{"formula": "Na6B2AsP3", "sg": "R3", "xc": "MACE-MPA-0 (machine-learned potential)", "shear modulus (VRH average) [GPa]": 7.93, "polycrystalline Young's modulus (Hill) [GPa]": 21.87, "νH": 0.379, "aggregate compressional wave velocity VP [km/s]": 4.514, "polycrystalline transverse sound velocity [km/s]": 1.992, "Debye temperature ΘD from the average sound velocity [K]": 236.5}
{"formula": "KRbTe", "sg": "P4/nmm", "xc": "DFT (PBEsol)", "shear modulus (VRH average) [GPa]": 6.58, "polycrystalline Young's modulus (Hill) [GPa]": 16.94, "elastic stiffness constant C11 [GPa]": 22.15, "elastic stiffness constant C12 [GPa]": 5.16, "elastic stiffness constant C13 [GPa]": 10.15}
{"formula": "InCu₃Au₂", "sg": "P6̄2m", "xc": "PET-MAD-S 1.6 (machine-learned potential)", "shear modulus (VRH average) [GPa]": 29.94, "polycrystalline Young's modulus (Hill) [GPa]": 82.88, "elastic stiffness constant C11 [GPa]": 146.0, "elastic stiffness constant C12 [GPa]": 110.2, "elastic stiffness constant C13 [GPa]": 93.79, "elastic stiffness constant C33 [GPa]": 186.7}
{"formula": "Sr₂GeI₆", "sg": "R3̄m", "xc": "PET-OMAD-S+D3(BJ) (machine-learned potential)", "shear modulus (VRH average) [GPa]": 8.11, "polycrystalline Young's modulus (Hill) [GPa]": 21.01, "elastic stiffness constant C11 [GPa]": 29.04, "elastic stiffness constant C12 [GPa]": 10.90, "elastic stiffness constant C13 [GPa]": 11.83, "elastic stiffness constant C33 [GPa]": 26.40}
{"formula": "In3Ga2Sb5", "sg": "Cm", "xc": "DFT (PBEsol)", "shear modulus (VRH average) [GPa]": 23.86, "polycrystalline Young's modulus (Hill) [GPa]": 60.97, "νH": 0.278, "empirically predicted hardness HV [GPa]": 3.603, "aggregate compressional wave velocity VP [km/s]": 3.701, "polycrystalline transverse sound velocity [km/s]": 2.054}
{"formula": "Al₂CuLiSeTe₃", "sg": "P1", "xc": "CAM-B3LYP", "shear modulus (VRH average) [GPa]": 23.89, "polycrystalline Young's modulus (Hill) [GPa]": 60.48, "largest normal-mode wavenumber at the simulation cell's Brillouin-zone center [cm⁻¹]": 359.9, "mixing enthalpy with respect to C2 Cu₂Al₂SeTe₃ and C2 Li₂Al₂SeTe₃ [meV per atom]": 4.889, "νH": 0.266, "aggregate compressional wave velocity VP [km/s]": 4.093}
{"formula": "RbCu4P3", "sg": "R-3m", "xc": "MACE-MPA-0 (machine-learned potential)", "shear modulus (VRH average) [GPa]": 27.62, "polycrystalline Young's modulus (Hill) [GPa]": 71.69, "elastic stiffness constant C11 [GPa]": 102.2, "elastic stiffness constant C12 [GPa]": 47.68, "elastic stiffness constant C13 [GPa]": 33.00, "elastic stiffness constant C33 [GPa]": 101.2}
{"formula": "GaNaSe₂", "sg": "P3̄m1", "xc": "PET-OMat-S (machine-learned potential)", "shear modulus (VRH average) [GPa]": 17.30, "polycrystalline Young's modulus (Hill) [GPa]": 45.75, "elastic stiffness constant C11 [GPa]": 82.32, "elastic stiffness constant C12 [GPa]": 39.68, "elastic stiffness constant C13 [GPa]": 18.02, "elastic stiffness constant C33 [GPa]": 74.71}
{"formula": "BaCsSbBr₆", "sg": "P312", "xc": "PET-OMAD-S (machine-learned potential)", "shear modulus (VRH average) [GPa]": 2.49, "polycrystalline Young's modulus (Hill) [GPa]": 6.79, "elastic stiffness constant C11 [GPa]": 17.62, "elastic stiffness constant C12 [GPa]": 12.29, "elastic stiffness constant C13 [GPa]": 7.53, "elastic stiffness constant C33 [GPa]": 5.93}
{"formula": "CdZn₂Ge₃As₆", "sg": "C2", "xc": "PET-MAD-S 1.6 (machine-learned potential)", "shear modulus (VRH average) [GPa]": 33.70, "polycrystalline Young's modulus (Hill) [GPa]": 85.90, "largest normal-mode wavenumber at the simulation cell's Brillouin-zone center [cm⁻¹]": 271.7, "mixing enthalpy with respect to P4̄m2 ZnGeAs₂ and P4̄m2 CdGeAs₂ [meV per atom]": 7.865, "νH": 0.275, "aggregate compressional wave velocity VP [km/s]": 4.500}
{"formula": "LiGaSe2", "sg": "I-42d", "xc": "SevenNet-l3i5+D3(BJ) (machine-learned potential)", "shear modulus (VRH average) [GPa]": 15.26, "polycrystalline Young's modulus (Hill) [GPa]": 40.44, "elastic stiffness constant C11 [GPa]": 51.47, "elastic stiffness constant C12 [GPa]": 29.39, "elastic stiffness constant C13 [GPa]": 33.80, "elastic stiffness constant C33 [GPa]": 50.98}
{"formula": "SiGe₃S₄Se₄", "sg": "P1", "xc": "HSE06+D3(BJ)", "shear modulus (VRH average) [GPa]": 10.31, "polycrystalline Young's modulus (Hill) [GPa]": 26.06, "largest normal-mode wavenumber at the simulation cell's Brillouin-zone center [cm⁻¹]": 546.2, "mixing enthalpy with respect to P21/c SiSSe and P21/c GeSSe [meV per atom]": 0.600, "νH": 0.264}
{"formula": "In₂S₂Se", "sg": "Immm", "xc": "rev-vdW-DF2", "shear modulus (VRH average) [GPa]": 23.41, "polycrystalline Young's modulus (Hill) [GPa]": 59.63, "νH": 0.274, "aggregate compressional wave velocity VP [km/s]": 3.912, "polycrystalline transverse sound velocity [km/s]": 2.184}
{"formula": "Ru₂Ta", "sg": "P6̄m2", "xc": "PET-OMAD-S (machine-learned potential)", "shear modulus (VRH average) [GPa]": 56.88, "polycrystalline Young's modulus (Hill) [GPa]": 159.1, "elastic stiffness constant C11 [GPa]": 343.3, "elastic stiffness constant C12 [GPa]": 216.0, "elastic stiffness constant C13 [GPa]": 199.5, "elastic stiffness constant C33 [GPa]": 444.8}
{"formula": "Cd6S4TeSe", "sg": "Cm", "xc": "PET-OMAD-S (machine-learned potential)", "shear modulus (VRH average) [GPa]": 15.83, "polycrystalline Young's modulus (Hill) [GPa]": 43.30, "largest normal-mode wavenumber at the simulation cell's Brillouin-zone center [cm⁻¹]": 286.4, "mixing enthalpy with respect to Cmc21 Cd₃S₂Se and Cmc21 Cd₃S₂Te [meV per atom]": 2.404, "νH": 0.367, "aggregate compressional wave velocity VP [km/s]": 3.798}
{"formula": "Pb₂Cd₂PSb₃", "sg": "C2", "xc": "PET-OMat-S (machine-learned potential)", "shear modulus (VRH average) [GPa]": 13.51, "polycrystalline Young's modulus (Hill) [GPa]": 35.97, "largest normal-mode wavenumber at the simulation cell's Brillouin-zone center [cm⁻¹]": 261.5, "νH": 0.331, "aggregate compressional wave velocity VP [km/s]": 2.956, "polycrystalline transverse sound velocity [km/s]": 1.486}